Computed values

When the gas-phase reaction MoO2Et2 → MoO2Et + Et is calculated with a collision-limit estimate on CCSD(T)//PBE0-D3(BJ) (remark: not checked against measurements), the log₁₀ of the upper-bound high-pressure-limit rate coefficient in s⁻¹ at 200 °C is -9.8, the log₁₀ of the upper-bound high-pressure-limit rate coefficient in s⁻¹ at 300 °C is -4.7 and the log₁₀ of the upper-bound high-pressure-limit rate coefficient in s⁻¹ at 400 °C is -1.1.

We ran a collision-limit estimate on CCSD(T)//PBE0-D3(BJ) on the gas-phase reaction Zn(acac)2(NHMe2) → Zn(acac)2 + HNMe2 (acac: acetylacetonato) (remark: not checked against measurements) and found that its log₁₀ of the upper-bound high-pressure-limit rate coefficient in s⁻¹ at 200 °C is 10.9, its log₁₀ of the upper-bound high-pressure-limit rate coefficient in s⁻¹ at 300 °C is 12.1 and its log₁₀ of the upper-bound high-pressure-limit rate coefficient in s⁻¹ at 400 °C is 12.9.

When the gas-phase reaction Pt(MeCp)Me3 → Pt(MeCp)Me2 + Me is calculated with a collision-limit estimate on ωB97M(2)//PBE0-D3(BJ) (remark: not checked against measurements), the log₁₀ of the upper-bound high-pressure-limit rate coefficient in s⁻¹ at 200 °C is -6.3, the log₁₀ of the upper-bound high-pressure-limit rate coefficient in s⁻¹ at 300 °C is -1.9 and the log₁₀ of the upper-bound high-pressure-limit rate coefficient in s⁻¹ at 400 °C is 1.2.

When the gas-phase reaction IrI → Ir + I is calculated with a collision-limit estimate on ωB97M(2)//PBE0-D3(BJ) (remark: not checked against measurements; spin-orbit coupling is treated only roughly), the log₁₀ of the upper-bound high-pressure-limit rate coefficient in s⁻¹ at 200 °C is -13.7, the log₁₀ of the upper-bound high-pressure-limit rate coefficient in s⁻¹ at 300 °C is -8.7 and the log₁₀ of the upper-bound high-pressure-limit rate coefficient in s⁻¹ at 400 °C is -5.3.

We ran a collision-limit estimate on CCSD(T)//PBE0-D3(BJ) on the gas-phase reaction CrO2(OEt)2 → CrO2(OEt) + OEt (remark: not checked against measurements) and found that its log₁₀ of the upper-bound high-pressure-limit rate coefficient in s⁻¹ at 200 °C is -13.8, its log₁₀ of the upper-bound high-pressure-limit rate coefficient in s⁻¹ at 300 °C is -7.7 and its log₁₀ of the upper-bound high-pressure-limit rate coefficient in s⁻¹ at 400 °C is -3.5.

When the gas-phase reaction SbEt → Sb + Et is calculated with a collision-limit estimate on ωB97M-V//PBE0-D3(BJ) (remark: not checked against measurements), the log₁₀ of the upper-bound high-pressure-limit rate coefficient in s⁻¹ at 200 °C is -4.5, the log₁₀ of the upper-bound high-pressure-limit rate coefficient in s⁻¹ at 300 °C is -0.8 and the log₁₀ of the upper-bound high-pressure-limit rate coefficient in s⁻¹ at 400 °C is 1.7.

We ran a collision-limit estimate on CCSD(T)//PBE0-D3(BJ) on the gas-phase reaction TiF3(OH) → TiF2(OH) + F (remark: not checked against measurements) and found that its log₁₀ of the upper-bound high-pressure-limit rate coefficient in s⁻¹ at 200 °C is -43.7, its log₁₀ of the upper-bound high-pressure-limit rate coefficient in s⁻¹ at 300 °C is -33.1 and its log₁₀ of the upper-bound high-pressure-limit rate coefficient in s⁻¹ at 400 °C is -25.6.

We ran a collision-limit estimate on ωB97M(2)//PBE0-D3(BJ) on the gas-phase reaction ZrCl3(OMe) → ZrCl2(OMe) + Cl (remark: not checked against measurements) and found that its log₁₀ of the upper-bound high-pressure-limit rate coefficient in s⁻¹ at 200 °C is -35.4, its log₁₀ of the upper-bound high-pressure-limit rate coefficient in s⁻¹ at 300 °C is -26.1 and its log₁₀ of the upper-bound high-pressure-limit rate coefficient in s⁻¹ at 400 °C is -19.6.

When the gas-phase reaction [MoCl4]2 → 2 MoCl4 is calculated with a collision-limit estimate on ωB97M-V//PBE0-D3(BJ) (remark: not checked against measurements; a ground state's spin is unsure), the log₁₀ of the upper-bound high-pressure-limit rate coefficient in s⁻¹ at 200 °C is 12.8.

When the gas-phase reaction AlCl3(SMe2) → AlCl3 + Me2S is calculated with a collision-limit estimate on CCSD(T)//PBE0-D3(BJ) (remark: not checked against measurements), the log₁₀ of the upper-bound high-pressure-limit rate coefficient in s⁻¹ at 200 °C is 4.9, the log₁₀ of the upper-bound high-pressure-limit rate coefficient in s⁻¹ at 300 °C is 7.2 and the log₁₀ of the upper-bound high-pressure-limit rate coefficient in s⁻¹ at 400 °C is 8.8.

We ran a collision-limit estimate on CCSD(T)//PBE0-D3(BJ) on the gas-phase reaction GeEt2 → GeEt + Et (remark: not checked against measurements) and found that its log₁₀ of the upper-bound high-pressure-limit rate coefficient in s⁻¹ at 200 °C is -8.5, its log₁₀ of the upper-bound high-pressure-limit rate coefficient in s⁻¹ at 300 °C is -3.6 and its log₁₀ of the upper-bound high-pressure-limit rate coefficient in s⁻¹ at 400 °C is -0.1.

When the gas-phase reaction [Sc(tBu)3]2 → 2 Sc(tBu)3 is calculated with a collision-limit estimate on r2SCAN-D4//PBE0-D3(BJ) (remark: not checked against measurements; the functionals disagree widely; a species has a lower, rearranged form), the log₁₀ of the upper-bound high-pressure-limit rate coefficient in s⁻¹ at 200 °C is 12.9.

We ran a collision-limit estimate on r2SCAN-D4//PBE0-D3(BJ) on the gas-phase reaction Ru(CO)4(py) → Ru(CO)4 + pyridine (py: pyridine) (remark: not checked against measurements) and found that its log₁₀ of the upper-bound high-pressure-limit rate coefficient in s⁻¹ at 200 °C is 5.6, its log₁₀ of the upper-bound high-pressure-limit rate coefficient in s⁻¹ at 300 °C is 7.9 and its log₁₀ of the upper-bound high-pressure-limit rate coefficient in s⁻¹ at 400 °C is 9.4.

When the gas-phase reaction Nb(nPr)F4 → NbF4 + nPr is calculated with a collision-limit estimate on ωB97M-V//PBE0-D3(BJ) (remark: not checked against measurements), the log₁₀ of the upper-bound high-pressure-limit rate coefficient in s⁻¹ at 200 °C is -3.8, the log₁₀ of the upper-bound high-pressure-limit rate coefficient in s⁻¹ at 300 °C is 0.4 and the log₁₀ of the upper-bound high-pressure-limit rate coefficient in s⁻¹ at 400 °C is 3.3.

We ran a collision-limit estimate on CCSD(T)//PBE0-D3(BJ) on the gas-phase reaction GaI2 → GaI + I (remark: not checked against measurements) and found that its log₁₀ of the upper-bound high-pressure-limit rate coefficient in s⁻¹ at 200 °C is 5.2, its log₁₀ of the upper-bound high-pressure-limit rate coefficient in s⁻¹ at 300 °C is 6.9 and its log₁₀ of the upper-bound high-pressure-limit rate coefficient in s⁻¹ at 400 °C is 8.1.

When the gas-phase reaction La(SMe)3 → La(SMe)2 + SMe is calculated with a collision-limit estimate on CCSD(T)//PBE0-D3(BJ) (remark: not checked against measurements), the log₁₀ of the upper-bound high-pressure-limit rate coefficient in s⁻¹ at 200 °C is -21.5, the log₁₀ of the upper-bound high-pressure-limit rate coefficient in s⁻¹ at 300 °C is -14.3 and the log₁₀ of the upper-bound high-pressure-limit rate coefficient in s⁻¹ at 400 °C is -9.2.

We ran a collision-limit estimate on CCSD(T)//PBE0-D3(BJ) on the gas-phase reaction GaH2(OEt) → GaH2 + OEt (remark: not checked against measurements) and found that its log₁₀ of the upper-bound high-pressure-limit rate coefficient in s⁻¹ at 200 °C is -26.0, its log₁₀ of the upper-bound high-pressure-limit rate coefficient in s⁻¹ at 300 °C is -18.3 and its log₁₀ of the upper-bound high-pressure-limit rate coefficient in s⁻¹ at 400 °C is -12.8.

We ran a collision-limit estimate on ωB97M(2)//PBE0-D3(BJ) on the gas-phase reaction HfF(OH)3 → HfF(OH)2 + OH (remark: not checked against measurements) and found that its log₁₀ of the upper-bound high-pressure-limit rate coefficient in s⁻¹ at 200 °C is -42.2, its log₁₀ of the upper-bound high-pressure-limit rate coefficient in s⁻¹ at 300 °C is -31.9 and its log₁₀ of the upper-bound high-pressure-limit rate coefficient in s⁻¹ at 400 °C is -24.7.

When the gas-phase reaction MoF5(OH) → MoF5 + OH is calculated with a collision-limit estimate on CCSD(T)//PBE0-D3(BJ) (remark: not checked against measurements), the log₁₀ of the upper-bound high-pressure-limit rate coefficient in s⁻¹ at 200 °C is -11.8, the log₁₀ of the upper-bound high-pressure-limit rate coefficient in s⁻¹ at 300 °C is -6.6 and the log₁₀ of the upper-bound high-pressure-limit rate coefficient in s⁻¹ at 400 °C is -2.9.

When the gas-phase reaction PH2(tBu) → PH2 + tBu is calculated with a collision-limit estimate on r2SCAN-D4//PBE0-D3(BJ) (remark: not checked against measurements), the log₁₀ of the upper-bound high-pressure-limit rate coefficient in s⁻¹ at 200 °C is -7.1, the log₁₀ of the upper-bound high-pressure-limit rate coefficient in s⁻¹ at 300 °C is -2.6 and the log₁₀ of the upper-bound high-pressure-limit rate coefficient in s⁻¹ at 400 °C is 0.6.

We ran a collision-limit estimate on r2SCAN-D4//PBE0-D3(BJ) on the gas-phase reaction FeF2 → FeF + F (remark: not checked against measurements; a ground state's spin is unsure) and found that its log₁₀ of the upper-bound high-pressure-limit rate coefficient in s⁻¹ at 200 °C is -44.8, its log₁₀ of the upper-bound high-pressure-limit rate coefficient in s⁻¹ at 300 °C is -34.0 and its log₁₀ of the upper-bound high-pressure-limit rate coefficient in s⁻¹ at 400 °C is -26.5.

We ran a collision-limit estimate on PBE0-D3(BJ) on the gas-phase reaction GeMe3(NEtMe) → GeMe3 + NEtMe (remark: not checked against measurements) and found that its log₁₀ of the upper-bound high-pressure-limit rate coefficient in s⁻¹ at 200 °C is -13.0, its log₁₀ of the upper-bound high-pressure-limit rate coefficient in s⁻¹ at 300 °C is -7.3 and its log₁₀ of the upper-bound high-pressure-limit rate coefficient in s⁻¹ at 400 °C is -3.3.

When the gas-phase reaction Cr(dmamp)3 → Cr(dmamp)2 + dmamp (dmamp: 1-dimethylamino-2-methyl-2-propoxo) is calculated with a collision-limit estimate on PBE0-D3(BJ) (remark: not checked against measurements), the log₁₀ of the upper-bound high-pressure-limit rate coefficient in s⁻¹ at 200 °C is -5.6, the log₁₀ of the upper-bound high-pressure-limit rate coefficient in s⁻¹ at 300 °C is -0.6 and the log₁₀ of the upper-bound high-pressure-limit rate coefficient in s⁻¹ at 400 °C is 2.8.

When the gas-phase reaction TaCl5(OH2) → TaCl5 + H2O is calculated with a collision-limit estimate on CCSD(T)//PBE0-D3(BJ) (remark: not checked against measurements), the log₁₀ of the upper-bound high-pressure-limit rate coefficient in s⁻¹ at 200 °C is 8.9, the log₁₀ of the upper-bound high-pressure-limit rate coefficient in s⁻¹ at 300 °C is 10.2 and the log₁₀ of the upper-bound high-pressure-limit rate coefficient in s⁻¹ at 400 °C is 11.1.

We ran a collision-limit estimate on CCSD(T)//PBE0-D3(BJ) on the gas-phase reaction [LuI3]2 → 2 LuI3 (remark: not checked against measurements) and found that its log₁₀ of the upper-bound high-pressure-limit rate coefficient in s⁻¹ at 200 °C is -4.2, its log₁₀ of the upper-bound high-pressure-limit rate coefficient in s⁻¹ at 300 °C is -0.1 and its log₁₀ of the upper-bound high-pressure-limit rate coefficient in s⁻¹ at 400 °C is 2.8.

We ran a collision-limit estimate on PBE0-D3(BJ) on the gas-phase reaction [Li(OtBu)]2 → 2 Li(OtBu) (remark: not checked against measurements) and found that its log₁₀ of the upper-bound high-pressure-limit rate coefficient in s⁻¹ at 200 °C is -9.8, its log₁₀ of the upper-bound high-pressure-limit rate coefficient in s⁻¹ at 300 °C is -5.0 and its log₁₀ of the upper-bound high-pressure-limit rate coefficient in s⁻¹ at 400 °C is -1.6.

We ran a collision-limit estimate on r2SCAN-D4//PBE0-D3(BJ) on the gas-phase reaction Se(SiMe3)Cl → SeCl + SiMe3 (remark: not checked against measurements) and found that its log₁₀ of the upper-bound high-pressure-limit rate coefficient in s⁻¹ at 200 °C is -16.3, its log₁₀ of the upper-bound high-pressure-limit rate coefficient in s⁻¹ at 300 °C is -10.3 and its log₁₀ of the upper-bound high-pressure-limit rate coefficient in s⁻¹ at 400 °C is -6.1.

We ran a collision-limit estimate on PBE0-D3(BJ) on the gas-phase reaction TaF4(OEt) → TaF4 + OEt (remark: not checked against measurements) and found that its log₁₀ of the upper-bound high-pressure-limit rate coefficient in s⁻¹ at 200 °C is -27.6, its log₁₀ of the upper-bound high-pressure-limit rate coefficient in s⁻¹ at 300 °C is -19.3 and its log₁₀ of the upper-bound high-pressure-limit rate coefficient in s⁻¹ at 400 °C is -13.5.

We ran a collision-limit estimate on ωB97M-V//PBE0-D3(BJ) on the gas-phase reaction Zn(nPr)Cl → ZnCl + nPr (remark: not checked against measurements) and found that its log₁₀ of the upper-bound high-pressure-limit rate coefficient in s⁻¹ at 200 °C is -13.8, its log₁₀ of the upper-bound high-pressure-limit rate coefficient in s⁻¹ at 300 °C is -8.1 and its log₁₀ of the upper-bound high-pressure-limit rate coefficient in s⁻¹ at 400 °C is -4.1.

We ran a collision-limit estimate on ωB97M-V//PBE0-D3(BJ) on the gas-phase reaction LaCl3(AsH3) → LaCl3 + AsH3 (remark: not checked against measurements) and found that its log₁₀ of the upper-bound high-pressure-limit rate coefficient in s⁻¹ at 200 °C is 11.1, its log₁₀ of the upper-bound high-pressure-limit rate coefficient in s⁻¹ at 300 °C is 12.1 and its log₁₀ of the upper-bound high-pressure-limit rate coefficient in s⁻¹ at 400 °C is 12.9.

We ran a collision-limit estimate on PBE0-D3(BJ) on the gas-phase reaction Mo(PF3)3 → Mo(PF3)2 + PF3 (remark: not checked against measurements; a ground state's spin is unsure) and found that its log₁₀ of the upper-bound high-pressure-limit rate coefficient in s⁻¹ at 200 °C is -8.3, its log₁₀ of the upper-bound high-pressure-limit rate coefficient in s⁻¹ at 300 °C is -3.2 and its log₁₀ of the upper-bound high-pressure-limit rate coefficient in s⁻¹ at 400 °C is 0.4.

When the gas-phase reaction Ca(acnac)2 → Ca(acnac) + acnac (acnac: 4-methylamino-3-penten-2-onato) is calculated with a collision-limit estimate on r2SCAN-D4//PBE0-D3(BJ) (remark: not checked against measurements), the log₁₀ of the upper-bound high-pressure-limit rate coefficient in s⁻¹ at 200 °C is -29.7, the log₁₀ of the upper-bound high-pressure-limit rate coefficient in s⁻¹ at 300 °C is -21.0 and the log₁₀ of the upper-bound high-pressure-limit rate coefficient in s⁻¹ at 400 °C is -14.8.